Calculated properties

Calculations on TiTaAl (space group Pnma, #62) with DFT (r2SCAN) yield an EFG tensor eigenvalue Vzz for Ti of -2.48 ×10²¹ V/m², an electric field gradient asymmetry η at the titanium nucleus of 0.18, a modulus of the titanium nuclear quadrupole coupling e²Qq/h of 14.8 MHz, a highest nuclear quadrupole resonance frequency of titanium of 3.16 MHz, an EFG tensor eigenvalue Vzz for Ta of 6.68 ×10²¹ V/m² and an electric field gradient asymmetry η at the tantalum nucleus of 0.41.
Calculations on Ba₂MnTaO₆ (space group I4/mmm, #139) with hybrid DFT (HSE06) yield a maximum absolute local magnetic moment on Mn (atomic-sphere integration) of 3.33 μB.